Simulation summary

* Y2O3(111) (bixbyite, clean surface), Cl atom (bonded to 3 Y of the surface) of reacted HfCl4 (split into Cl3Hf (on O and Y) and Cl (on Y)), surface coverage 0.52 nm⁻²: HSE06 ΔSCF on r2SCAN+rVV10 geometries (remark: not checked against measurements; other products may be lower) Cl 2p3/2 binding energy minus that of Cl bonded to Hf in gaseous HfCl4 -3.07 eV
* V2N [P-31m, trigonal], migration of the O interstitial, slowest axis ∥ [001]: PBEsol + harmonic transition-state theory on rescaled r2SCAN geometries and vibrations (remark: not checked against measurements; one saddle of the network is mostly a move of host atoms, with an assumed prefactor) common logarithm of the diffusion constant in m² s⁻¹ at 100 °C -43.1, common logarithm of the diffusion constant in m² s⁻¹ at 400 °C -26.7, common logarithm of the diffusion constant in m² s⁻¹ at 800 °C -19.2, activation energy for diffusion from the Arrhenius slope at 400 °C 2.71 eV, base-10 logarithm of the Arrhenius prefactor for diffusion in m²/s at 400 °C -6.4
* alpha-quartz GeO2 [P3_121, trigonal], Ge-site vacancy complexed with an O-site vacancy, charge +1, spin 1/2, about C1 symmetry, nucleus: O with 2 Ge at 1.74 to 1.75 Å, 2.87 Å from the atom with the most spin: r2SCAN on HSE06 geometries eQV_zz/h at the ¹⁷O nucleus -7.27 MHz, ∫(ρ↑ − ρ↓) dV over the atom's Voronoi cell 0.019 electrons
* unfunctionalized NiAl(110), ordered monolayer of the carboxylic acid C7HF5O2 (R-COOH → RCOO* + ½ H2, R = pentafluorophenyl), grafting density 3.46 molecules/nm², 2 per simulation cell: optB88-vdW on rev-vdW-DF2 geometries (remark: this kind of calculation missed its lab check; such changes were mostly too negative; noisy by about 0.05 eV) work function shift ΔΦ on coating -0.24 eV
* Zn3MgSe4 [P-43m, cubic], Nb incorporated on the Zn sublattice, ordered alloy: r2SCAN with HSE06 band edges (remark: a charge may not be stable) highest stable charge q 3 e
* amorphous indium gallium zinc oxide with an atomic ratio of In:Ga:Zn = 1:2:1, O atom (of a hydroxyl; neighbours Zn at 1.98 Å (which has 4 O), Zn at 2.07 Å (4 O); H at 0.974 Å; 0.97 Å from the defect) at interstitial H (charge -1; as a hydroxyl; nearest metals Zn at 2.5 Å, Zn at 2.5 Å, Ga at 2.6 Å, Ga at 2.6 Å and Ga at 2.9 Å): r2SCAN ΔSCF (remark: a learned potential made the glass; metals trap two of the electrons, and in HSE06 such forms are almost never as stable as charge +1; includes a lasting rearrangement of the glass; without the cell's charged background, about 0.2 eV higher per unit of positive charge) O 1s core-level binding energy shift relative to the O average in the defect-free film 0.43 eV
* gaseous InCl2(OCH2CF3), name: dichloro(2,2,2-trifluoroethoxo)indium: binary-encounter-Bethe (BEB) theory on G0W0 levels//ωB97X-D3(BJ) (remark: not checked against measurements) rate coefficient for ionization by electron impact (Maxwell–Boltzmann distribution, k_BT_e = 2 eV) 2.3e-16 m³/s, rate coefficient for ionization by electron impact (Maxwell–Boltzmann distribution, k_BT_e = 3 eV) 2.4e-15 m³/s, rate coefficient for ionization by electron impact (Maxwell–Boltzmann distribution, k_BT_e = 5 eV) 1.8e-14 m³/s, rate coefficient for ionization by electron impact (Maxwell–Boltzmann distribution, k_BT_e = 10 eV) 1.1e-13 m³/s
* surface reaction RhH(PF3)4_ads → Rh(PF3)4_ads + H_ads on Rh(111) with 5.7 × 10¹⁴ cm⁻² of preadsorbed CO, in-plane cell area 1.57 nm²: harmonic transition-state theory on rev-vdW-DF2 (remark: this method missed its lab check on clean surfaces' barriers; any barrier to entering the layer is left out; may be too fast, as any rise to the separated fragments isn't counted) log10 of the reactive sticking probability at 300 °C, assuming no blocking by the layer -0.3